Calculated properties

According to DFT (PBE), In-site Cd (Cd<sub>In</sub>) (site 1 of 2) in scandium indium nitride (Sc<sub>4</sub>In<sub>3</sub>N<sub>7</sub>) (space group C2/m) (1 in every 6 substituted) has a substitution energy of 1.6 eV.

According to DFT (PBEsol), the (111) surface of L12 Pd<sub>3</sub>Fe (d<sub>slab</sub> = 6.6 Å) has an average nearest-neighbor distance of 2.646 Å, an extent of the slab's atomic coordinates along the surface normal of 4.402 Å and a shortest nearest-neighbor distance of 2.613 Å.

According to PBE+D3, the (10-10) surface of indium aluminum oxide (InAlO<sub>3</sub>) (space group P6<sub>3</sub>/mmc) (d<sub>slab</sub> = 8.5 Å) has an electron affinity of 4.3 eV.

As measured, ZnS (cubic, F-43m) has an electron affinity of 3.9 eV (298 K). At the DFT (PBEsol) level, the (11-20) surface of 15R-ZnS (d<sub>slab</sub> = 7.6 Å) shows an electron affinity of 3.5 eV.

At the DFT (PBEsol) level, Zn-site Mn (Mn<sub>Zn</sub>) (site 1 of 4) in magnesium zinc oxide (MgZn<sub>2</sub>O<sub>3</sub>) (space group P3m1) (1 in every 12 substituted) shows a net μ<sub>spin</sub> per cell of 4.997 μ_B and a maximum spin magnetic moment on a single atom of 4.273 μ_B.

According to DFT (PBE), Sc3Ta3Cd2 (space group P-4m2) has a length of lattice vector a of 4.362 Å and a c lattice constant of 8.495 Å.

According to DFT-LDA, Si substituting for Al (site 8 of 8) in Al8Se7S (space group Cm) (1 in 16) (remark: doubtful) has a net μ<sub>spin</sub> per cell of 0.076 μ_B and a maximum spin magnetic moment on a single atom of 0.013 μ_B.

According to DFT-LDA, a neutral W-on-Tl antisite defect (W<sub>Tl</sub>) in thallium tungsten chloride (Tl<sub>2</sub>WCl<sub>6</sub>) (space group Fm-3m) (36 atoms/cell) has a density of states N(E) averaged over approximately E<sub>F</sub> ± 0.4 eV of 0.695 states/eV per atom.